Computed values

RPA@r2SCAN gives RuMo2SiN2 (space group P4mm) a formation energy of -0.14 eV per atom.
PET-OMat-S (machine-learned potential) predicts that Cd3GeTe4 (space group Pm-3m) has a bulk modulus of 47 GPa.